Computed values

gaseous BCl2, name: boron dichloride by binary-encounter-Bethe (BEB) theory on G0W0 levels//ωB97X-D3(BJ) (remark: not checked against measurements) → total EI cross section (70 eV) 8.48 Å², total EI cross section (100 eV) 8.10 Å², total EI cross section (200 eV) 6.22 Å², total EI cross section (500 eV) 3.55 Å², total EI cross section (1000 eV) 2.13 Å²
gaseous Hf(NMe2)(OH)3, name: (dimethylamido)trihydroxohafnium by binary-encounter-Bethe (BEB) theory on G0W0 levels//ωB97X-D3(BJ) (remark: not checked against measurements) → total EI cross section (70 eV) 19.6 Å², total EI cross section (100 eV) 19.4 Å², total EI cross section (200 eV) 15.8 Å², total EI cross section (500 eV) 9.53 Å², total EI cross section (1000 eV) 5.84 Å²
gaseous SnMe3(SiH3), name: trimethyl(silyl)tin by binary-encounter-Bethe (BEB) theory on G0W0 levels//ωB97X-D3(BJ) (remark: not checked against measurements) → total EI cross section (70 eV) 19.0 Å², total EI cross section (100 eV) 17.8 Å², total EI cross section (200 eV) 13.4 Å², total EI cross section (500 eV) 7.51 Å², total EI cross section (1000 eV) 4.47 Å²
gaseous RhOI, name: iodooxorhodium by binary-encounter-Bethe (BEB) theory on G0W0 levels//ωB97X-D3(BJ) (remark: not checked against measurements) → total EI cross section (70 eV) 12.5 Å², total EI cross section (100 eV) 12.1 Å², total EI cross section (200 eV) 9.66 Å², total EI cross section (500 eV) 5.73 Å², total EI cross section (1000 eV) 3.49 Å²